cubic Ga$_{3}$In$_{2}$La$_{3}$O$_{12}$ (#230) / r²SCAN / electron density of states mass 0.35 m_e / effective density of conduction states at 300 K 5.2e+18 per cm³ / distance to the next conduction band 1.25 eV / hole mass 7.6 m_e / hole density of states mass 6.0 m_e / effective density of valence states at 300 K 3.7e+20 per cm³
monoclinic C$_{3}$H$_{15}$Cl$_{3}$MnNO$_{3}$P (#4) / r2SCAN+rVV10 / net magnetic moment 0.19 μB per atom